Calculated properties

[r2SCAN] manganese borohydride in I4_1/acd: B–H nearest-neighbor distance = 1.22 Å, Mn–H nearest-neighbor distance = 2.01 Å
[r2SCAN+rVV10] MgSn2Br6 in C2/m: Mg–Br nearest-neighbor distance = 2.61 Å, Sn–Br nearest-neighbor distance = 2.83 Å
[r2SCAN] BaHg(SeO3)2 in R-3: Se–O nearest-neighbor distance = 1.71 Å, Hg–O nearest-neighbor distance = 2.41 Å, Ba–O nearest-neighbor distance = 2.79 Å
[r2SCAN] TiCoNiCu in Pmmm: Ni–Cu nearest-neighbor distance = 2.47 Å, Ti–Co nearest-neighbor distance = 2.47 Å
[r2SCAN+rVV10] SrLu2Se4 in Pnma: Lu–Se nearest-neighbor distance = 2.75 Å, Sr–Se nearest-neighbor distance = 3.17 Å
[r2SCAN] Zr2PN in P6_3/mmc: Zr–N nearest-neighbor distance = 2.32 Å, Zr–P nearest-neighbor distance = 2.65 Å
[r2SCAN] Sc4Mo2In3C3 in C2/c: Mo–C nearest-neighbor distance = 2.09 Å, Sc–C nearest-neighbor distance = 2.27 Å, NN In–In separation = 2.98 Å
[r2SCAN] CaHfWO6 in P-31c: W–O nearest-neighbor distance = 1.92 Å, Hf–O nearest-neighbor distance = 2.07 Å, Ca–O nearest-neighbor distance = 2.40 Å
[r2SCAN] Zr3Ni2PdAl3 in P-62m: Pd–Al nearest-neighbor distance = 2.53 Å, Ni–Al nearest-neighbor distance = 2.61 Å, Zr–Ni nearest-neighbor distance = 2.74 Å
[r2SCAN] Ca8AuZn2 in Cm: Ca–Zn nearest-neighbor distance = 3.02 Å, Ca–Au nearest-neighbor distance = 3.07 Å
[r2SCAN+rVV10] GdYPBr2 in P3m1: Y–P nearest-neighbor distance = 2.76 Å, Gd–P nearest-neighbor distance = 2.79 Å, Y–Br nearest-neighbor distance = 2.93 Å, Gd–Br nearest-neighbor distance = 2.95 Å
[r2SCAN+rVV10] C16H12FeN8 in C2/c: C–H nearest-neighbor distance = 1.08 Å, C–N nearest-neighbor distance = 1.16 Å, NN C–C separation = 1.38 Å, Fe–N nearest-neighbor distance = 1.92 Å
[r2SCAN] RhPd2Al2 in Cmmm: Pd–Al nearest-neighbor distance = 2.54 Å, Rh–Al nearest-neighbor distance = 2.58 Å
[r2SCAN+U] Ba2ErCu3O6 in P4/mmm: Cu–O nearest-neighbor distance = 1.81 Å, Er–O nearest-neighbor distance = 2.38 Å, Ba–O nearest-neighbor distance = 2.76 Å
[r2SCAN+rVV10] SrHoInBr6 in P-31c: Ho–Br nearest-neighbor distance = 2.78 Å, Sr–Br nearest-neighbor distance = 3.03 Å, In–Br nearest-neighbor distance = 3.25 Å
[r2SCAN] SrPt2InSb in P2_1/m: Pt–Sb nearest-neighbor distance = 2.61 Å, Pt–In nearest-neighbor distance = 2.73 Å, Sr–Pt nearest-neighbor distance = 3.20 Å
[r2SCAN+U] Cs2U3PuO12 in R-3m: U–O nearest-neighbor distance = 2.01 Å, Pu–O nearest-neighbor distance = 2.22 Å, Cs–O nearest-neighbor distance = 3.46 Å
[r2SCAN] Sc6In2BO in Fm-3m: Sc–O nearest-neighbor distance = 2.26 Å, Sc–B nearest-neighbor distance = 2.29 Å, Sc–In nearest-neighbor distance = 3.22 Å
[r2SCAN] Mg2Ni2Al3 in C2/m: Ni–Al nearest-neighbor distance = 2.38 Å, Mg–Ni nearest-neighbor distance = 2.58 Å
[r2SCAN] TiTa4Nb in P-3m1: NN Ta–Ta separation = 2.82 Å, Ti–Ta nearest-neighbor distance = 2.83 Å, Ta–Nb nearest-neighbor distance = 2.85 Å
[r2SCAN] Pt7ZnGe2 in I4/mmm: Pt–Ge nearest-neighbor distance = 2.50 Å, NN Pt–Pt separation = 2.78 Å, Pt–Zn nearest-neighbor distance = 2.78 Å
[r2SCAN] Ca2AgSi3 in Fmmm: NN Si–Si separation = 2.32 Å, Ag–Si nearest-neighbor distance = 2.45 Å, Ca–Si nearest-neighbor distance = 3.16 Å, Ca–Ag nearest-neighbor distance = 3.23 Å
[r2SCAN+rVV10] CsGdTe2 in R-3m: Gd–Te nearest-neighbor distance = 3.13 Å, Cs–Te nearest-neighbor distance = 3.78 Å
[r2SCAN+U] Sr2CrSnO6 in C2/m: Cr–O nearest-neighbor distance = 1.90 Å, Sn–O nearest-neighbor distance = 2.03 Å, Sr–O nearest-neighbor distance = 2.52 Å